- Sc5CoZn4 (P4/mmm, tetragonal): r2SCAN + spin-orbit coupling orbital magnetic moment of cobalt with spins along c 0.045 Bohr magnetons, Co orbital moment for magnetization along the a axis 0.047 Bohr magnetons
- SrLaAu2Ge2 (Imm2): r2SCAN average atomic basin volume of strontium from Bader analysis 18.9 Å³, average atomic basin volume of lanthanum from Bader analysis 22.9 Å³, average atomic basin volume of gold from Bader analysis 28.6 Å³, average atomic basin volume of germanium from Bader analysis 24.3 Å³